DFT results

transition-state theory on r2SCAN+rVV10 with PBEsol's prefactor gives one Al adatom at the A step of Rh(111), the step with a square microfacet (remark: this method missed its lab check on barriers; the slab's magnetism may be an artefact; the prefactor is assumed, and may be tenfold off) a step-edge exchange rate per path for adatom descent at 25 °C of 650000 s⁻¹, a step-edge exchange rate per path for adatom descent at 100 °C of 1.5e+07 s⁻¹, a step-edge exchange rate per path for adatom descent at 250 °C of 5.4e+08 s⁻¹ and a step-edge exchange rate per path for adatom descent at 400 °C of 3.9e+09 s⁻¹.

transition-state theory on RPBE with r2SCAN+rVV10's prefactor predicts that a single Ag adatom at a B step (with a triangular microfacet) of Al(111) (remark: the same calculation in r2SCAN+rVV10 missed its lab check on barriers; the prefactor is assumed, and may be tenfold off; only a scale, as the barrier is under 3 kT) has a step-edge exchange rate per path for adatom descent at 250 °C of 9.6e+10 s⁻¹ and a step-edge exchange rate per path for adatom descent at 400 °C of 1.8e+11 s⁻¹.